Calculated properties

When Ba$_6$Sr$_2$MgCa$_3$ (Imm2) is calculated with HSE06, the formation energy referenced to the F$\bar{4}$3m phases of Ba$_2$SrCa and Ba$_2$MgCa is 15.16 meV per atom.